Simulation summary

binary-encounter-Bethe (BEB) theory on Hartree-Fock orbitals with an ωB97M-V threshold predicts that gaseous ZnEtCl (name: chloro(ethyl)zinc) (remark: not checked against measurements) has a total electron-impact ionization cross section at 100 eV of 11.0 Å², a total electron-impact ionization cross section at 200 eV of 8.97 Å², a total electron-impact ionization cross section at 500 eV of 5.51 Å² and a total electron-impact ionization cross section at 1000 eV of 3.45 Å². CCSD(T)-corrected RPA+rSE//r2SCAN+rVV10 gives HCl on fully dehydroxylated α-quartz SiO2(0001), closed by siloxane bridges (coverage 0.70 per nm², intact) (remark: not checked against measurements) an adsorption energy (negative if bound) of -0.19 eV. PBE0-D3(BJ) gives the gas-phase reaction TiCp2HMe → TiCp2 + CH4 (remark: not checked against measurements; the products need a change of spin) an activation enthalpy at 298 K (one step) of 55.6 kJ/mol and an activation entropy at 298 K and 1 bar (one step) of -9 J/(mol K). transition-state theory on rev-vdW-DF2//r2SCAN+rVV10 predicts that the reaction SbH3(g) → SbH2* + H* (dissociative adsorption) at the two atoms of one dimer (bare Ge and bare Ge) on H/Ge(001)-(2×1), H-covered everywhere but the reaction site (2.56 nm² cell) (remark: r2SCAN+rVV10 missed its lab check on barriers) has a log10 of the rate of crossing the barrier in s⁻¹ (from the gas at 1 Torr, per free site, 300 °C) of 2.9, a log10 of the rate of crossing the barrier in s⁻¹ (from the gas at 1 Torr, per free site, 400 °C) of 2.8, a log10 of the rate of crossing the barrier in s⁻¹ (from the gas at 1 Torr, per free site, 500 °C) of 2.7, a log10 of the rate constant of crossing the barrier in s⁻¹ (from the adsorbed state, 300 °C) of 8.4, a log10 of the rate constant of crossing the barrier in s⁻¹ (from the adsorbed state, 400 °C) of 8.9 and a log10 of the rate constant of crossing the barrier in s⁻¹ (from the adsorbed state, 500 °C) of 9.3. PBE0-D3(BJ)//ωB97X-D3(BJ) predicts that dissociative electron capture by gaseous AsF2Br to give AsF2 + Br⁻ (remark: not checked against measurements) has a thermochemical threshold energy at 0 K of -0.37 eV. HISS gives the V_O+H complex in a-GaZnO with Ga:Zn = 1:2 (mean over sites, Fermi level at the conduction band minimum, against ½O2 and ½H2) (remark: a learned potential made the glass; not checked against measurements; some of its traps are shallow in r2SCAN, and may ionise in a larger cell) a formation energy (charge -1) of 4.30 eV. r2SCAN+rVV10 gives the reaction NH2* + HCOOH → O2CH* + NH3 (surface group's replacement) on β-Si3N4(10-10) with mixed NH2 (4.5 per nm²) and NH (4.5 per nm²) termination (1.32 nm² cell) (remark: not checked against measurements; a barrierless path may exist) an activation barrier (from the adsorbed state) of 0.99 eV, a transition-state energy (relative to the separated reactants) of 0.07 eV and a reverse barrier (from the adsorbed products) of 1.01 eV. LAK + Boltzmann transport with a constant relaxation time predicts that HfCo3B2 (P6/mmm, #191) (r2SCAN structure) (remark: the same calculation in r2SCAN missed its lab check on Hall coefficients for a constant mean free path; the lattice has imaginary phonons at 295 K in one or more functionals; so anisotropic that a polycrystal's value can lie far from the mean) has an ordinary weak-field Hall coefficient at 295 K (negative if electron-like) (field along a) of 1.08 ×10⁻¹⁰ m³/C, an ordinary weak-field Hall coefficient at 295 K (negative if electron-like) (field along c) of -0.447 ×10⁻¹⁰ m³/C and an ordinary weak-field Hall coefficient at 295 K (negative if electron-like) (averaged over directions) of 0.575 ×10⁻¹⁰ m³/C.